With r2SCAN+rVV10, we obtain for NaH2S3 [P1] a calculated energy gap of 2.36 eV.
With r²SCAN, we obtain for NbAu2 [I4/mmm] a ρ of 15.43 g/cm^3, an energy relative to competing phases of 22 meV/atom, a cohesive energy of the solid of 4.57 eV atom⁻¹ and a DOS(EF) of 0.61 per eV per atom.
Calculations on FrPaS3 [Pm-3m] with r2SCAN+rVV10 yield a formation energy from the elements of -1.81 eV atom⁻¹.
Calculations on Pb2LuTaO6 [Pnma] with r2SCAN+rVV10 yield a ρ of 9.99 g/cm^3, an energy relative to competing phases of 12 meV/atom and a cohesive energy of the solid of 6.27 eV atom⁻¹.
With r2SCAN+D4, we obtain for Li14Pt5B10C10 [R-3m] a ρ of 6.08 g/cm^3, an energy relative to competing phases of 39 meV/atom and a DOS(EF) of 0.14 per eV per atom.
Calculations on Mg3Rh2Pd2Bi [P4/nmm] with r²SCAN yield a formation energy from the elements of -0.45 eV atom⁻¹.
Calculations on B4AsP3 [P-43m] with r2SCAN+rVV10 yield a formation energy from the elements of -0.39 eV atom⁻¹.
With r²SCAN, we obtain for Pa4N5Te3 [P4/nmm] a ρ of 9.96 g/cm^3, an energy relative to competing phases of -9 meV/atom, a cohesive energy of the solid of 6.42 eV atom⁻¹ and a DOS(EF) of 0.27 per eV per atom.
With r²SCAN, we obtain for the (01-13) face of BaCa2N2 [P-3m1] a surface energy γ of 0.69 J/m2.
Calculations on ordered Na0.75Li0.25BiSe2 [R-3m] with r2SCAN+rVV10 yield a calculated energy gap of 1.44 eV.
Calculations on the (1-23) face of Sc3Ge6SbTe12 [P-1] with r2SCAN+rVV10 yield a surface energy γ of 0.41 J/m2.
With r²SCAN, we obtain for Sr2RhTaO6 [P21/c] a volume of 12.5 Å³/atom.
Calculations on NaBa2La4Ni2Zn16Si2 [I4/mmm] with r2SCAN+rVV10 yield a ρ of 6.02 g/cm^3, an energy relative to competing phases of 14 meV/atom, a cohesive energy of the solid of 2.94 eV atom⁻¹ and a DOS(EF) of 0.59 per eV per atom.
With r²SCAN, we obtain for Ni5Zn6Ga2 [I-43m] a G of 52 GPa and a Young's modulus (Y) of 140 GPa.
With PBE0, we obtain for Ca2LaMg2Ge2O8(AsO4) [I41/acd] a calculated smallest valence-to-conduction band separation at the same k-point of 5.77 eV, a ρ of 4.62 g/cm^3 and an energy relative to competing phases of 11 meV/atom.
Calculations on Cu2Si2O5 [Aea2] with r2SCAN+U+rVV10 yield a formation energy from the elements of -2.16 eV atom⁻¹.